V_O + NH complex near the a-Al2O3/a-InGaZnO4 interface, within non-crystalline InGaZnO4, 1.5 Å from interface no. 1 by HISS (remark: one site in one model; a nearby site is lower; a lower state of another sort isn't counted; a lower structure may be missing; not checked against measurements) -> binding energy (positive if bound) relative to a free NH radical, charge +2 before and after 3.63 eV, E_b(NH) (free-radical reference, E_F at mid-gap of a-InGaZnO4, positive if bound) 3.63 eV
V_O–NH complex near the a-SiO2/a-InGaZnO4 interface (model 2), within non-crystalline InGaZnO4, 0.5 Å from interface no. 2 by r2SCAN (remark: one site in one model; not checked against measurements) -> binding energy (positive if bound) relative to a free NH radical, charge 0 before and after 5.95 eV
V_O + NH complex near the a-HfO2/a-In2O3 interface, within non-crystalline In2O3, 2.4 Å from interface no. 1 by r2SCAN (remark: one site in one model; a lower structure may be missing; the passivant doesn't stay bonded at the defect; includes a wider rearrangement of the stack; its depth differs with its charge; not checked against measurements) -> binding energy (positive if bound) relative to a free NH radical, charge +2 before and after 1.70 eV